Calculated properties

r2SCAN meta-GGA run on amorphous In-Ga oxide (In:Ga = 1:1), In atom (bonded to 5 O at 2.07 to 2.18 Å), defect-free, quenched sample 7 (remark: such values missed their lab check, which had only other elements; a learned potential made the glass) finished: ¹¹⁵In quadrupole coupling C_Q (eQV_zz/h) = 216 MHz, EFG asymmetry parameter η = 0.76
rev-vdW-DF2 run on α-cristobalite SiO2(101) surface with 4.9 single silanol groups per nm², band of the bend of OH bonded to Si (mixed with the Si-O stretch of OH bonded to Si; motion of the slab's own bonds; the 2nd highest in wavenumber of 3 such; one mode per cell) at the reacting site before the step Hf-O-H* + ZrCl4 → Hf-O-ZrCl3* + HCl (earlier: HfCl4 binds at O-H and loses Cl as HCl, then H2O replaces the grafted group's Cl with OH, releasing HCl (three times)), lateral cell size 1.6 nm² (remark: not checked against measurements) finished: surface-normal component of the infrared intensity per cell = 3.1 km/mol
DD-r2SCAN run on β-gallium sesquioxide, vacant oxygen site adjacent to a carbon dopant on an oxygen site, at O sites with 3 Ga neighbors (average 1.91 Å) and 4 Ga neighbors (average 2.01 Å), spin moment 1 μB in the +1 charge state and 0 μB in the 0 charge state, with the +1 charge state in a metastable structure (remark: one charge is never the lowest (negative U); such barriers missed their lab check, and real ones can be far lower) finished: Eb,n (classical, CC diagram, q = +1 before capture) = 0.16 eV, Eb (Marcus), electron capture, q = +1 = 0.18 eV
r2SCAN meta-GGA run on In-Ga-Zn oxide (amorphous, 1:3:6 metal atomic ratio), O atom (bonded to 2 Ga and 1 Zn; 1.97 Å from the defect) at an O vacancy (charge +2; the missing O was bonded to 1 Ga and 2 Zn; nearest metals Zn at 2.3 Å, Zn at 2.4 Å, Zn at 2.9 Å, Ga at 3.0 Å and Ga at 3.1 Å) (remark: not checked against measurements; a learned potential made the glass; includes a lasting rearrangement of the glass; without the cell's charged background, about 0.2 eV higher per unit of positive charge; with the core hole its sign may differ) finished: initial-state O 1s core-level binding energy shift relative to the O average in the defect-free film = -0.14 eV, ΔEB(O 1s, initial state) with respect to the same site in the defect-free cell = 0.19 eV